Computed values

compound & symmetry & case & theory & remark & result & lab value \\
\hline
cubic Mg6ZnGa & Pm-3 & - & DFT-PBEsol & - & energy of formation 0.0 eV per atom & - \\
MgCd3 & I4/mmm & on the lattice of MgAg3 & DFT-PBEsol & - & resistivity from phonons at 300 K (in the basal plane) 3.256 μΩ cm; resistivity from phonons at 300 K (along c) 3.438 μΩ cm; electron-phonon coupling constant λ 0.225; electrons' mean free path at 300 K 27.43 nm & unstrained MgCd3 (ordered hcp, P63/mmc): electron–phonon coupling constant 0.33 (approximate, from point-contact EPI function, point-contact spectroscopy) \\
CaAl2Si2-type BaCd2As2 & - & - & DFT-PBEsol & without LO-TO splitting & top optical phonon 165 cm⁻¹ & - \\
rhombohedral CsLi2P & R-3m & - & DFT-PBEsol & - & bulk modulus 23 GPa & - \\
triclinic Mg2SiGePSb3 & P1 & - & HLE16 & - & hole mass (harmonic mean over directions) 0.220 m_e & - \\
orthorhombic MgScPt & Cmcm & - & DFT-r2SCAN & - & electron-phonon coupling constant λ 0.349; electrons' mean free path at 300 K 6.754 nm & - \\
NaO & P63/mmc & - & GLLB-SC & - & calculated band gap 4.5 eV & - \\
tetragonal W3Si4 & I4/mmm & - & DFT-r2SCAN & - & volume 14 Å³ per atom & - \\
trigonal Co3Ag2Ru3 & P3m1 & - & DFT-r2SCAN & not the ground state & energy of formation 0.3 eV per atom & - \\
orthorhombic AgSbS2 & Pnma & - & DFT-PBEsol & - & lowest optical phonon at the zone centre (negative if imaginary) 16.39 cm⁻¹ & - \\
orthorhombic Cs3H2F & Immm & biaxial ε∥ = +1.5%, (001) plane & DFT-PBEsol & - & lowest optical phonon at the zone centre (negative if imaginary) 38.09 cm⁻¹; mean electronic relative permittivity 2.953; long-wavelength refractive index (mean over directions) 1.718 & - \\
orthorhombic Al3PAs2 & Imm2 & at 4 GPa & DFT-HSE06 & - & calculated smallest direct gap 2.210 eV & - \\